1. ordered Cd0.4Zn0.6S in R3m: PW91 (remark: doubtful: it includes the strain energy of another functional's geometry) ΔEf -0.74 eV per atom
2. ordered Zr0.75Ti0.25O2 in Pm-3m: MACE-MPA-0 (machine-learned potential) ΔEf -3.29 eV per atom
3. Cu3Co in C2/m: DFT (PBEsol) ΔEf 0.13 eV per atom
4. ordered SnS0.5Se0.25Te0.25 in Pm: rev-vdW-DF2 ΔEf -0.46 eV per atom